Calculated properties

SiH2Cl2 adsorbed on bare NiO(100), coverage 0.73 per nm², intact
functional: rev-vdW-DF2//r2SCAN+rVV10
remark: not checked against measurements; no Hubbard U
adsorption energy (negative if bound): -1.51 eV

CH$_4$ on clean TiC(100), undissociated, 0.82 molecules/nm²
functional: r2SCAN+rVV10
remark: this method missed its lab check
adsorption energy (negative if bound): -0.19 eV

Co(CH$_2$CHCH$_2$)(CO)$_3$/CoSi(100) adsorption system (Co/Si-terminated, precovered with 14.1 Si atoms nm⁻²), slab area 1.56 × 10⁻¹⁴ cm² per cell
functional: RPBE//rev-vdW-DF2
remark: the same calculation in rev-vdW-DF2 missed its lab check on clean surfaces; the surface itself rearranges
adsorption energy (negative if bound): 0.49 eV

HNMe2 adsorbed on GaN(10-10), with one OH on each top Ga and one H on each top N, undissociated, 1.01 molecules/nm²
functional: r2SCAN+rVV10
remark: not checked against measurements
adsorption energy (negative if bound): -0.70 eV

SiH$_4$ on Ir(211) with 1.6 hfac nm⁻² preadsorbed, 1.82 nm² cell, hfac: hexafluoroacetylacetonate
functional: RPBE//rev-vdW-DF2
remark: the same calculation in rev-vdW-DF2 missed its lab check on clean surfaces; it may split as it lands
adsorption energy (negative if bound): 0.13 eV

(CH3)3CNH2 adsorbed on Mo(110) precovered with 2.9 (CH3)3CN per nm², 1.75 nm² cell
functional: RPBE//rev-vdW-DF2
remark: the same calculation in rev-vdW-DF2 missed its lab check on clean surfaces
adsorption energy (negative if bound): 1.40 eV

BCl$_3$/amorphous HfO$_2$ adsorption system with a bare substrate, undissociated, 0.84 molecules/nm²
functional: RPBE-D3//r2SCAN+rVV10
remark: not checked against measurements; one small patch, and a learned potential made the glass; at best metastable, as a reacted form is lower in r2SCAN+rVV10
adsorption energy (negative if bound): -1.64 eV

N$_2$O adsorbed on Ru(0001) with a precoverage of 4.9 C$_2$H$_5$ nm⁻², slab area 1.02 × 10⁻¹⁴ cm² per cell
functional: r2SCAN+rVV10//rev-vdW-DF2
remark: the same calculation in rev-vdW-DF2 missed its lab check on clean surfaces; the layer has a lower arrangement that the search missed; the search may have missed a lower arrangement of the layer
adsorption energy (negative if bound): -1.50 eV

W(NtBu)2(NMe2)2 adsorbed on Si0.5Ge0.5(100), with OH on each dimer's Si and H on its Ge, on alternate sides of the row, undissociated, 0.41 molecules/nm²
functional: r2SCAN+rVV10
remark: not checked against measurements; one random arrangement of the alloy
adsorption energy (negative if bound): -0.97 eV

ZrCl$_4$ adsorbed on hydroxylated MgO(111), with 13.1 bridging OH per nm², undissociated, 1.09 molecules/nm²
functional: rev-vdW-DF2//r2SCAN+rVV10
remark: not checked against measurements
adsorption energy (negative if bound): -2.30 eV

atomic Cl adsorbed on Si-terminated IrSi(011) (axes b < a < c) precovered with 12.7 F per nm², 1.57 nm² cell
functional: rev-vdW-DF2
remark: this method missed its lab check on clean surfaces; the surface itself rearranges; the layer rearranges into a lower form than its reference; an adsorbed state may be short-lived; the search may have missed a lower arrangement of the layer; may include a further rebuilding of the surface; the layer is metastable
adsorption energy (negative if bound): -2.13 eV
change in adsorption energy from the clean surface (positive if weaker): 1.51 eV

RuCp2 adsorbed on bare β-Si3N4(10-10), coverage 0.76 per nm², intact
functional: rev-vdW-DF2//r2SCAN+rVV10
remark: not checked against measurements
adsorption energy (negative if bound): -1.86 eV

SiH$_3$CH$_3$ adsorbed on the Si-terminated TaSi$_2$(10$\bar{1}$2) surface pre-covered by 7.9 Br nm⁻², slab area 1.53 × 10⁻¹⁴ cm² per cell
functional: optB88-vdW//rev-vdW-DF2
remark: the same calculation in rev-vdW-DF2 missed its lab check on clean surfaces; the surface itself rearranges; an adsorbed state may be short-lived; the layer has a lower arrangement that the search missed; may include a further rebuilding of the surface
adsorption energy (negative if bound): -0.36 eV

MoO$_2$Cl$_2$ on 4H-SiC(000$\bar{1}$) terminated by one H atom per surface C atom, undissociated, 1.02 molecules/nm²
functional: rev-vdW-DF2//r2SCAN+rVV10
remark: not checked against measurements; the gap nearly closes, so it's sensitive to the cell and method
adsorption energy (negative if bound): -0.36 eV

SiH3(NMe2) adsorbed on α-cristobalite SiO2(101) with 4.9 NH2 per nm², undissociated, 0.61 molecules/nm²
functional: r2SCAN+rVV10
remark: not checked against measurements; the surface is metastable, as it has a lower form
adsorption energy (negative if bound): -0.51 eV

Ni(PF$_3$)$_4$ on Ni/Si-terminated NiSi(111) with 2.6 preadsorbed N(CH$_3$)$_2$ per nm², slab area 1.54 × 10⁻¹⁴ cm² per cell
functional: r2SCAN+rVV10//rev-vdW-DF2
remark: the same calculation in rev-vdW-DF2 missed its lab check on clean surfaces
adsorption energy (negative if bound): -0.58 eV
change in adsorption energy from the clean surface (positive if weaker): 0.05 eV

Ti(OiPr)4 adsorbed on bare Ti(0001), undissociated, 0.64 molecules/nm²
functional: rev-vdW-DF2
remark: the same calculation in r2SCAN+rVV10 missed its lab check; partly dissociated, with a bond stretched by over 18%; at best metastable, as a reacted form is lower in r2SCAN+rVV10
adsorption energy (negative if bound): -5.06 eV

O-precovered Rh(211) (7.9 O per nm²) with adsorbed Rh(CH$_2$CHCH$_2$)$_3$, slab area 1.78 × 10⁻¹⁴ cm² per cell
functional: RPBE//rev-vdW-DF2
remark: the same calculation in rev-vdW-DF2 missed its lab check on clean surfaces
adsorption energy (negative if bound): 0.82 eV

Al(CH3CH(CH2)CH3)3 adsorbed on Al-terminated RuAl(100) precovered with 1.2 chd per nm², 1.61 nm² cell, chd: 1,3-cyclohexadiene
functional: rev-vdW-DF2
remark: this method missed its lab check on clean surfaces
adsorption energy (negative if bound): -1.05 eV

SiH2I2 adsorbed on Si-terminated C54-TiSi2(111) precovered with 3.9 (Cp) per nm², slab area 1.82 × 10⁻¹⁴ cm² per cell
functional: r2SCAN+rVV10//rev-vdW-DF2
remark: the same calculation in rev-vdW-DF2 missed its lab check on clean surfaces; an adsorbed state may be short-lived; it may split as it lands; the layer has a lower arrangement that the search missed
adsorption energy (negative if bound): -0.51 eV

adsorbed CuI on the aluminum-terminated (001) surface of θ-phase CuAl$_2$ precovered by 19.2 hydrogen atoms per square nanometer, slab area 1.46 × 10⁻¹⁴ cm² per cell
functional: RPBE//rev-vdW-DF2
remark: the same calculation in rev-vdW-DF2 missed its lab check on clean surfaces
adsorption energy (negative if bound): -2.42 eV
change in adsorption energy from the clean surface (positive if weaker): 0.13 eV

ZrCl4 adsorbed on InP(100)-(2×2), ending in P dimers with one H each, coverage 0.72 per nm², intact
functional: ωB97M-V//r2SCAN+rVV10
remark: not checked against measurements
adsorption energy (negative if bound): -1.40 eV

RhF$_4$ adsorbed on Si-terminated MnP-type RhSi(011) (axes b < a < c) precovered with 7.6 F per nm², slab area 1.58 × 10⁻¹⁴ cm² per cell
functional: rev-vdW-DF2
remark: this method missed its lab check on clean surfaces; the surface itself rearranges; an adsorbed state may be short-lived; the search may have missed a lower arrangement of the layer
adsorption energy (negative if bound): -4.62 eV
change in adsorption energy from the clean surface (positive if weaker): 1.25 eV

W(CO)$_6$/Ge(100)-(2×1) with OH and H on opposite ends of each dimer and every OH on the same side of the row, undissociated, 0.78 molecules/nm²
functional: r2SCAN+rVV10
remark: not checked against measurements
adsorption energy (negative if bound): -0.58 eV

SiH$_3$ on 1 ML H-capped Si(111) (one H atop each top Si), undissociated, 0.87 molecules/nm²
functional: ωB97M-V//r2SCAN+rVV10
remark: not checked against measurements; at best metastable, as a reacted form is lower in r2SCAN+rVV10
adsorption energy (negative if bound): -0.24 eV

MoBr$_4$ adsorbed on the Si-terminated Mo$_3$Si(110) surface pre-covered by 14.8 H nm⁻², slab area 1.35 × 10⁻¹⁴ cm² per cell
functional: r2SCAN+rVV10//rev-vdW-DF2
remark: the same calculation in rev-vdW-DF2 missed its lab check on clean surfaces; the layer rearranges into a higher form than its reference, and a lower one may exist; an adsorbed state may be short-lived
adsorption energy (negative if bound): -3.16 eV

CO2 adsorbed on θ-TaN(0001), with a full layer of NH in the places of the next N, coverage 1.12 per nm², intact
functional: r2SCAN+rVV10
remark: not checked against measurements; an idealized termination
adsorption energy (negative if bound): -0.20 eV

CH4 adsorbed on Ru/Si-terminated CsCl-type RuSi(110) precovered with 8.2 CH3 per nm², slab area 0.97 × 10⁻¹⁴ cm² per cell
functional: rev-vdW-DF2
remark: this method missed its lab check on clean surfaces; the surface itself rearranges
adsorption energy (negative if bound): -0.14 eV
change in adsorption energy from the clean surface (positive if weaker): -0.02 eV

SiF$_4$ adsorbed on bare bixbyite-structured In$_2$O$_3$(111), undissociated, 0.56 molecules/nm²
functional: HSE06-D3//r2SCAN+rVV10
remark: not checked against measurements; at best metastable, as a reacted form is lower in r2SCAN+rVV10
adsorption energy (negative if bound): -1.54 eV

Al(CH3)2Cl adsorbed on Al-terminated Al3Ta(110) precovered with 7.2 Br per nm², 1.4 nm² cell
functional: optB88-vdW//rev-vdW-DF2
remark: the same calculation in rev-vdW-DF2 missed its lab check on clean surfaces; the surface itself rearranges; the layer rearranges into a lower form than its reference; may include a further rebuilding of the surface
adsorption energy (negative if bound): -0.68 eV

SiH4 adsorbed on Si-terminated PtSi(011) (axes b < a < c) precovered with 3.8 CH2CHCH2 per nm², 1.58 nm² cell
functional: rev-vdW-DF2
remark: this method missed its lab check on clean surfaces
adsorption energy (negative if bound): -0.27 eV
change in adsorption energy from the clean surface (positive if weaker): -0.06 eV

SiH$_3$CH$_3$ adsorbed on the F-precovered (16.9 nm⁻²), Si-terminated (112) surface of tetragonal MoSi$_2$, slab area 1.24 × 10⁻¹⁴ cm² per cell
functional: rev-vdW-DF2
remark: this method missed its lab check on clean surfaces; the surface itself rearranges; the layer has a lower arrangement that the search missed; may include a further rebuilding of the surface
adsorption energy (negative if bound): -0.23 eV
change in adsorption energy from the clean surface (positive if weaker): 0.08 eV